DFT results

[r²SCAN] F-decorated Σ17 [001](530) symmetric tilt GB of bcc-Mo, solute in interstitial positions, 3.46 per nm² of boundary area (remark: the solute changed the boundary's structure): smallest distance between an fluorine atom and any molybdenum atom = 2.21 angstrom, Bader-analysis charge state of the fluorine solute (negative = electrons gained) = -0.82 e, additional expansion perpendicular to the boundary plane vs. the clean boundary = 0.33 angstrom